First-principles data

Ru₄Y₃Si₄ (I4/mmm, tetragonal)
functional: DFT-r2SCAN
net magnetization: 0.0 μB per atom

ZrO2 (Pbca)
functional: DFT-r2SCAN
net magnetization: 0.0 μB per atom

YLuCl₆ (Fdd2, orthorhombic)
functional: DFT-r2SCAN
net magnetization: 0.0 μB per atom

BiSb₃Te₃ (R-3m, rhombohedral)
functional: r2SCAN+rVV10
net magnetization: 0.0 μB per atom

Ta₂MnCu₃K₆Se₄S₈ (Fddd, orthorhombic)
functional: DFT-r2SCAN
remark: the magnetic order is undecided
net magnetization: 0.1 μB per atom

monoclinic TlGaSe2 (C2/c)
functional: r2SCAN+rVV10
net magnetization: 0.0 μB per atom

Sn₄Cu₃Pt₂Sb₂ (P-3m1, trigonal)
functional: DFT-r2SCAN
net magnetization: 0.0 μB per atom

Ta₈SbS (P4mm, tetragonal)
functional: DFT-r2SCAN
net magnetization: 0.0 μB per atom

CuTe (P-3m1)
functional: DFT-r2SCAN
net magnetization: 0.0 μB per atom

Al₂Cu₂Fe (I4/mmm, tetragonal)
functional: DFT-r2SCAN
net magnetization: 0.0 μB per atom

Al₂Ga₂Ir₃Co (Pn-3m, cubic)
functional: DFT-r2SCAN
remark: the magnetic order is undecided
net magnetization: 0.0 μB per atom

AlHf₃C₂ (P-3m1, trigonal)
functional: DFT-r2SCAN
net magnetization: 0.0 μB per atom

BiBaRbTeO₆ (F-43m, cubic)
functional: r2SCAN+rVV10
net magnetization: 0.0 μB per atom

TiZrSi₄ (Amm2, orthorhombic)
functional: DFT-r2SCAN
net magnetization: 0.0 μB per atom

AuAgTa (P4/nmm, tetragonal)
functional: DFT-r2SCAN
remark: the magnetic order is undecided
net magnetization: 0.2 μB per atom

YbTi8O6 (C2/m)
functional: DFT-r2SCAN
remark: the magnetic order is undecided
net magnetization: 0.0 μB per atom